Calculated properties

W2N in P63/mmc was studied in TM, where its cell volume per atom equals 12.1 Å³ per atom.
In6Bi2SbTe2Se in Cm was studied in DFT-PBEsol, where its cell volume per atom equals 28.3 Å³ per atom.
ordered Cd0.25Mg0.75O in R-3m was studied in DFT-r2SCAN, where its cell volume per atom equals 10.2 Å³ per atom.
Pt5Rh in P-62m was studied in DFT-PBEsol, where its cell volume per atom equals 14.9 Å³ per atom.
Within DFT-r2SCAN, Ge2SiN4 in Fd-3m (+2% biaxial strain in the (111) plane) is found to have a cell volume per atom of 9.7 Å³ per atom.
Within DFT (LDA), 1T-HfS2 in P-3m1 (+0.75% biaxial strain in the (0001) plane) is found to have a cell volume per atom of 21.1 Å³ per atom.
Within DFT-HSE06, MnPtO4 in I41md is found to have a cell volume per atom of 9.9 Å³ per atom.
Al5N2PAs2 in R3m was studied in DFT-PBEsol, where its cell volume per atom equals 16.9 Å³ per atom.